Calculated properties

[RPBE//rev-vdW-DF2] reaction Pt(CH3)3(Cp)* → Pt(CH3)2(Cp)* + CH3* on Si-terminated PtSi(011) (axes b < a < c) precovered with 3.8 CH3 per nm², 1.58 nm² cell (remark: the saddle is mainly another motion than the bond's breaking): energy of the transition state relative to the gas-phase reactant = 1.11 eV
[r2SCAN] ordered Hf0.5Zr0.5O2 [Pc], C–Sr defect pair (CO–SrHf), polar orthorhombic phase, Hf and Zr in alternate (001) planes, charge -1, at a 3-fold site of O, C1 symmetry, local vibrational mode: the highest of 2, mainly a stretch of O-C (remark: its lab check passed, but had no case like this): isotope shift of the harmonic wavenumber (¹³C in place of ¹²C at the defect's C) = -19.5 cm-1, isotope shift of the harmonic wavenumber (¹⁸O in place of ¹⁶O at an O 1.47 Å from the defect's C) = -19.2 cm-1
[r2SCAN] Zr_i in amorphous Ru70Ta30, relaxed from the largest voids, mean over sites (remark: not checked against measurements; a learned potential made the glass): solution energy (against bulk Zr) = -0.52 eV, solution energy at the easiest hop's saddle (against bulk Zr) = 1.49 eV
[r2SCAN] polar orthorhombic (space group No. 29) Hf0.5Zr0.5O2 with Sr on 3.12% of cation sites, compensating V_O on 1.56% and uncompensated V_O on 3.12% of O sites, stress-free, one quasi-random Zr16Hf15SrO61 cell (remark: not checked against measurements): lattice constant a = 5.253 Å, lattice constant b = 5.062 Å, lattice constant c = 5.099 Å
[transition-state theory on RPBE//r²SCAN+rVV10] Ge(100)-2×1 with the dangling bond of every dimer atom saturated by one H, etch step (*Ge)2(*GeH)Ge• + SF4(g) → (*Ge)2(*GeH)GeF + SF3(g) (the dangling bond taking F from SF4), 1.28 nm² cell (remark: r2SCAN+rVV10 missed its lab check on barriers; semilocal DFT tends to lower or remove radicals' barriers): log10 of the rate of crossing the barrier in s⁻¹ (from the gas at 1 Torr, per free site, 25 °C) = -8.2, log10 of the rate of crossing the barrier in s⁻¹ (from the gas at 1 Torr, per free site, 250 °C) = -3.9, log10 of the rate of crossing the barrier in s⁻¹ (from the gas at 1 Torr, per free site, 600 °C) = -1.3
[r²SCAN-D4/SMD//B3LYP-D4] water attack on cluster-modeled MoO3 (MoO2(OH)-OMoO2OH) with Mo-O bond rupture in aqueous solution, 1 further explicit water, in pure water, hydrolysis (remark: this method missed its lab check; the change with temperature is unreliable; the metal has fewer neighbors than in many solids, so may react far more easily than its film; the metal may hold too few waters; ωB97M-V's barriers on metals are below measured ones; forms with a further bridge, which can be much lower, were left out): log10 of the Eyring rate per bond in s⁻¹ (80 °C, in pure water) = 8.8, log10 of the Eyring rate per bond in s⁻¹ (160 °C, in pure water) = 8.0
[r²SCAN on HSE06 geometries] C [Fd-3m], Sn on C's site next to a vacancy of C, charge -1, spin 1/2, about C2h symmetry, nucleus: C with 4 C at 1.52 to 1.56 Å, 1.52 Å from the atom with the most spin, mean of 4 alike (remark: in a test radical the isotropic part was over 25% off the all-electron value): isotropic ¹³C hyperfine coupling a = -7.80 MHz, axial ¹³C hyperfine coupling b (A∥ = a + 2b) = 1.40 MHz
[HSE06] tetragonal SrTiO3 [I4/mcm], Au on Ti's site, net spin 1 μB at charge 0 and 0 μB at charge -1 (remark: one charge is never the lowest (negative U); depends on the cell's size; may include a distortion of the host itself; such barriers missed their lab check, and real ones can be far lower): classical capture barrier from the configuration-coordinate curves (electron capture at charge 0) = 0.03 eV, Marcus capture barrier (electron capture at charge 0) = 0.03 eV, classical capture barrier from the configuration-coordinate curves (hole capture at charge -1) = 0.10 eV, Marcus capture barrier (hole capture at charge -1) = 0.07 eV
[r²SCAN+rVV10] single Pd adatom on the Cu(100) surface: distance to the nearest Cu atom (at the easiest hop's saddle) = 2.36 Å, height above the clean surface's outermost atom (at the easiest hop's saddle) = 1.83 Å, Bader charge (at the easiest hop's saddle) = -0.22 e, magnitude of its Hirshfeld spin moment (at the easiest hop's saddle) = 0.00 μB
[r²SCAN on HSE06 geometries] β-Ga2O3 [C2/m], Zn–Zr defect pair (ZnGa–ZrGa), charge +1, spin 1/2, on the Ga site with 4 O at a mean 1.84 Å and the Ga site with 6 O at a mean 2.00 Å, about C1 symmetry, nucleus: Zr with 6 O at 1.97 to 2.21 Å, part of the defect, 4.67 Å from the atom with the most spin (remark: the isotropic part is numerically unsure by about 3 MHz; the isotropic part lacks core polarization; in a test radical the isotropic part was over 25% off the all-electron value): isotropic ⁹¹Zr hyperfine coupling a = 0.14 MHz
[r2SCAN] Si dangling bond (backed by two C and one N) with added SH near the interface of nitrided SiO2 on 4H-SiC(11-20), 0.7 Å into the 4H-SiC from interface 1 (remark: one site in one model; shallow levels aren't counted; a lower structure may be missing; its depth differs with its charge): stable charge across the gap of 4H-SiC = 0.00 e
[r2SCAN] Pca2₁ HfO2 with Mg on 6.25% and Nb on 12.5% of the cation sites, stress-free, one quasi-random Hf26Nb4Mg2O64 cell, uniform polarization reversal with the polar and spacer layers swapping roles (remark: the same calculation in r2SCAN+rVV10 missed its lab check; real films switch at far lower fields): intrinsic coercive field from the path's steepest slope (forward) = 12.2 MV/cm, intrinsic coercive field from the path's steepest slope (backward) = 20.3 MV/cm